First-principles data

HfNbIn in I4mm, no. 107
functional: PBEsol+DMFT
long-time d-shell moment in the paramagnet (maximum over sites): 0.253 μ_B
instantaneous d-shell moment (maximum over sites): 1.796 μ_B
quasiparticle mass enhancement factor m*/m$_{b}$: 1.141